Computed values

crystal; system; method; remark; 200 °C forward rate constant, log10(k/s⁻¹); 300 °C forward rate constant, log10(k/s⁻¹); 400 °C forward rate constant, log10(k/s⁻¹); 300 °C reverse rate constant per site at unit coverages, log10(k/s⁻¹)
decomposition of HCOOH* to HCOO* + H* on the (321) surface of molybdenum precovered with ethylbenzene at 1.2 molecules per square nanometer; 1.67 nm² cell, PhEt: ethylbenzene; harmonic transition-state theory on rev-vdW-DF2; this method missed its lab check on clean surfaces' barriers; 9.5; 10.1; 10.5; -3.0